Calculated properties

(Mg, V)-codoped w-AlN with Mg on 16.7% and V on 8.33% of cation sites, 0 GPa, Al36Mg8V4N48 quasirandom supercell, single configuration, one polar domain / DFT (LDA) (remark: the same calculation in r2SCAN+rVV10 missed its lab check) / 33 component of the piezoelectric strain tensor d 9.3 pm/V / 31 component of the piezoelectric strain tensor d -3.6 pm/V / 15 component of the piezoelectric strain tensor d -3.0 pm/V / d33,f (clamped film, along c) 6.32 pm/V
nonstoichiometric wurtzite-type ZnO in which 6.25% of the oxygen positions are left empty and uncompensated, no applied stress or strain, Zn48O45 cell, mono-domain / DFT (LDA) (remark: not checked against measurements; may be wrong, to judge by measurements) / 33 component of the piezoelectric strain tensor d 10.3 pm/V / 31 component of the piezoelectric strain tensor d -5.0 pm/V / 15 component of the piezoelectric strain tensor d -10.8 pm/V / d33,f (clamped film, along c) 5.47 pm/V
HfO2:Al (Pca2₁, 6.25% cation-site substitution, 1.56% of O sites vacant for charge balance), zero external stress, one Hf30Al2O63 SQS supercell, one domain, index 1 for the long axis and 3 for the polar axis, pointing along P relative to fluorite / DFT (LDA) (remark: not checked against measurements) / 33 component of the piezoelectric strain tensor d -2.0 pm/V / 31 component of the piezoelectric strain tensor d -2.1 pm/V / 32 component of the piezoelectric strain tensor d -2.3 pm/V / 15 component of the piezoelectric strain tensor d -3.3 pm/V / 24 component of the piezoelectric strain tensor d 12.5 pm/V / d33,f (clamped film, along c) -3.41 pm/V
wurtzite AlN with Mg on 2.08% of the cation sites and O on 2.08% of the anion sites, 0 GPa, Al47MgN47O quasirandom supercell, single configuration, one polar domain / DFT-PBEsol (remark: the same calculation in r2SCAN+rVV10 missed its lab check) / 33 component of the piezoelectric strain tensor d 6.3 pm/V / 31 component of the piezoelectric strain tensor d -2.6 pm/V / 15 component of the piezoelectric strain tensor d -3.2 pm/V / d33,f (clamped film, along c) 4.67 pm/V
Nd-doped wurtzite GaN with Nd on 16.7% of cation sites, 0 GPa, Ga40Nd8N48 quasirandom supercell, single configuration, one polar domain / DFT-HSE06 (remark: the same calculation in r2SCAN+rVV10 missed its lab check) / 33 component of the piezoelectric strain tensor d 5.6 pm/V / 31 component of the piezoelectric strain tensor d -2.8 pm/V / 15 component of the piezoelectric strain tensor d -5.0 pm/V / d33,f (clamped film, along c) 3.59 pm/V
(Zn, Hf)-codoped w-AlN with Zn on 25% and Hf on 25% of cation sites, 0 GPa, Al24Zn12Hf12N48 quasirandom supercell, single configuration, one polar domain / r2SCAN+rVV10 (remark: this method missed its lab check) / 33 component of the piezoelectric strain tensor d 26.7 pm/V / 31 component of the piezoelectric strain tensor d -9.3 pm/V / 15 component of the piezoelectric strain tensor d -3.3 pm/V / d33,f (clamped film, along c) 14.74 pm/V
polar orthorhombic (Pca21) Hf0.5Zr0.5O2 with V on 6.25% of the cation sites and N on 3.12% of the anion sites, stress-free, one quasi-random Hf15Zr15V2O62N2 cell, single domain, axis 1 the long one and 3 along the polarization as counted from fluorite / DFT-HSE06 (remark: not checked against measurements; functionals disagree widely) / 33 component of the piezoelectric strain tensor d -1.5 pm/V / d33,f (clamped film, along c) -3.82 pm/V
(Be, Hf)-codoped w-GaN with Be on 12.5% and Hf on 12.5% of cation sites, 0 GPa, Ga36Be6Hf6N48 quasirandom supercell, single configuration, one polar domain / DFT-HSE06 (remark: the same calculation in r2SCAN+rVV10 missed its lab check) / 33 component of the piezoelectric strain tensor d 9.2 pm/V / 31 component of the piezoelectric strain tensor d -3.6 pm/V / 15 component of the piezoelectric strain tensor d -2.2 pm/V / d33,f (clamped film, along c) 6.21 pm/V